DFT results

Formula; Symmetry; System; Method; Remark; Surface energy [J/m2]
ordered InSe0.5S0.5(110) surface; No. 31; 7.6 Å film; optB86b-vdW; doubtful: it includes the strain energy of another functional's geometry; 0.58
Ta3W4; I4/mmm; (101) surface, 9.5 Å film; EAM (force field); -; 2.70
Hf4AlP(100) surface; No. 97; 6.5 Å film; MS1; doubtful: it includes the strain energy of another functional's geometry; 2.37
BaTiO3(001) surface; No. 15; 8.9 Å film; TM; doubtful: it includes the strain energy of another functional's geometry; 0.74
Cd3Zn2S2Se3; R3m; (11-20) surface, 4.1 Å film; PBEsol; -; 0.29
ScZr3In3(0001) surface; No. 176; 4.9 Å film; HSE06; doubtful: it includes the strain energy of another functional's geometry; 1.23
Fe3Ni4Ga; I4/mmm; (100) surface, 7.1 Å film; SevenNet-l3i5 (machine-learned potential); -; 2.01
LuAu4; I4/m; (101) surface, 10.5 Å film; PET-MAD-S 1.6 (machine-learned potential); -; 1.28
Ba2HgAsSb(010) surface; No. 11; 7.1 Å film; PBEsol; -; 0.61
Ca4In3; R-3; (11-20) surface, 14.5 Å film; LDA; doubtful: it includes the strain energy of another functional's geometry; 0.91
NaBi3O4Br2(110) surface; No. 38; 7.8 Å film; N12; doubtful: it includes the strain energy of another functional's geometry; 0.47
Heusler ScCu2Ga; Fm-3m; (110) surface, 4.3 Å film; HISS; doubtful: it includes the strain energy of another functional's geometry; 1.44
Ti2NbIn(110) surface; No. 225; 4.6 Å film; LDA; doubtful: it includes the strain energy of another functional's geometry; 2.03
FeSeS(001) surface; No. 198; 11.0 Å film; r2SCAN; -; 1.03
PdAsS(001) surface; No. 198; 8.9 Å film; WC; doubtful: it includes the strain energy of another functional's geometry; 0.65
Al2VO5(010) surface; No. 63; 9.3 Å film; MACE-MPA-0 (machine-learned potential); -; 1.03
Ga3Al2N2As3; R3m; (11-20) surface, 5.5 Å film; HSE06; doubtful: it includes the strain energy of another functional's geometry; 0.43
Y2ZrAs3(100) surface; No. 139; 8.0 Å film; PET-OMAD-S (machine-learned potential); -; 1.36
Cs3TaO4; I-42m; (100) surface, 6.1 Å film; PBEsol; -; 0.18
Ni2MoGe3(010) surface; No. 26; 8.8 Å film; PBEsol; -; 2.50
YZrCo2(110) surface; No. 123; 4.5 Å film; HSE12s; doubtful: it includes the strain energy of another functional's geometry; 1.79
BaNi2Ga2; I4/mmm; (100) surface, 10.4 Å film; HSE06; doubtful: it includes the strain energy of another functional's geometry; 0.86
ordered Sr0.8Ca0.2S(100) surface; No. 139; 6.3 Å film; mBEEF; doubtful: it includes the strain energy of another functional's geometry; 0.96
Li2ZrO3(100) surface; No. 65; 8.4 Å film; PBEsol; -; 0.87
WRuB4(11-20) surface; No. 187; 4.4 Å film; r2SCAN; -; 3.28
MgTaNi2(110) surface; No. 123; 4.3 Å film; HSE06; doubtful: it includes the strain energy of another functional's geometry; 1.66
BaZrO3; R-3c; (10-10) surface, 3.4 Å film; HSE06; -; 0.87
Ca3Zn2Ge4(010) surface; No. 12; 8.4 Å film; optB88-vdW; doubtful: it includes the strain energy of another functional's geometry; 0.88
PdAuAg4; C2/m; (100) surface, 12.8 Å film; PBEsol; -; 1.22
K2N2Cl(010) surface; No. 12; 6.3 Å film; r2SCAN; -; 0.26
MgVN2; R-3m; (10-10) surface, 5.8 Å film; SevenNet-0 (machine-learned potential); -; 1.68
Ru3RhCo3(11-20) surface; No. 160; 5.2 Å film; PET-OMat-S (machine-learned potential); -; 2.48